GW (G0W0@r²SCAN) run on cubic InScCs2F6 (#225) finished: calculated E_gap = 6.9 eV